{"formula": "Br8Mg3Tl2", "sg": "No. 12", "xc": "r2SCAN+rVV10", "nearest-neighbour bond length d(Mg–Br) [angstrom]": 2.63, "nearest-neighbour bond length d(Tl–Br) [angstrom]": 3.22}
{"formula": "NiPd2Zn3Zr3", "sg": "No. 189", "xc": "r²SCAN", "nearest-neighbour bond length d(Ni–Zn) [angstrom]": 2.48, "nearest-neighbour bond length d(Pd–Zn) [angstrom]": 2.68, "nearest-neighbour bond length d(Zr–Ni) [angstrom]": 2.77}